Simulation summary

hydroxylated α-quartz SiO2(0001) (9.7 geminal silanols/nm²), ordered monolayer of the silanetriol C11H26O3Si (O-H* + R-Si(OH)3 → O-Si(OH)2R* + H2O, R = undecyl), molecules packed at 3.25 per nm², 2 to a cell by BEEF-vdW on rev-vdW-DF2 geometries (remark: this kind of calculation missed its lab check; such changes were mostly too negative; the silanes aren't cross-linked; includes a rearrangement of the surface) -> change in work function on coating (the step in the vacuum level, with no band bending) -0.31 eV
amorphous indium gallium zinc oxide with an atomic ratio of In:Ga:Zn = 2:1:2, O atom (neighbours Ga at 1.91 Å (which has 4 O), Zn at 2.00 Å (4 O), Zn at 2.08 Å (4 O), In at 2.31 Å (5 O); 2.37 Å from the defect) at interstitial H (charge 0; as H on metal; nearest metals Zn at 1.7 Å, Zn at 2.0 Å, In at 3.1 Å, Ga at 3.1 Å and Zn at 3.3 Å) by LAK on r²SCAN geometries (remark: a learned potential made the glass; the structure isn't a minimum in HSE06; this form is never the stable one in HSE06) -> isotropic ¹⁷O hyperfine coupling -54.0 MHz, principal ¹⁷O hyperfine value (smallest in size) -28.0 MHz, principal ¹⁷O hyperfine value (middle in size) -29.0 MHz, principal ¹⁷O hyperfine value (largest in size) -105 MHz